DFT results

At the DFT-r2SCAN level, a Zn atom (bonded to 3 O; to 4 O without the defect; 1.96 Å from the defect) at an O vacancy (charge 0; the missing O was bonded to 1 In and 3 Zn; nearest metals In at 1.5 Å, Zn at 2.0 Å, Zn at 2.1 Å, Zn at 2.2 Å and Ga at 3.9 Å) in amorphous-phase InGaZnO4 (remark: such values missed their lab check; a learned potential made the glass) shows a C_Q(⁶⁷Zn) of 18.1 MHz and an electric field gradient asymmetry parameter of 0.33.